{"formula": "reaction MoHCl3(g) + e⁻ → MoCl3⁻(g) + H(g)", "xc": "PBE0-D3(BJ)//ωB97X-D3(BJ)", "remark": "not checked against measurements", "0 K thermochemical limit for the reaction [eV]": -0.08}
{"formula": "reaction WCl5(C2H4)(g) + e⁻ → WCl5⁻(g) + C2H4(g)", "xc": "r2SCAN-D4//ωB97X-D3(BJ)", "remark": "not checked against measurements", "0 K thermochemical limit for the reaction [eV]": -2.78}
{"formula": "step with initial state cyclo[C(C(CH2)2)CH(O)CHC(CH2)CHCH]* and final state cyclo[C(C(CH2)2)CH(O)CHC(CH)CHCH]* + H* on Ru (0001)", "xc": "RPBE//rev-vdW-DF2", "remark": "not checked against measurements", "ΔEr (each adsorbed species calculated separately) [eV]": 0.55}
{"formula": "a 4-atom Sn cluster on bare GaN(10-10)", "case": "lowest form found, unreacted with the surface", "xc": "GGA-PBEsol", "remark": "the same calculation in r2SCAN+rVV10 missed its lab check", "average adatom–adatom binding energy per atom of the cluster, isolated-adatom reference (positive = attractive) [eV]": 0.75, "energy cost of splitting off one atom as an isolated adatom [eV]": 1.25, "binding energy relative to separate adsorbed clusters of 2 and 2 atoms (positive if bound) [eV]": 1.42}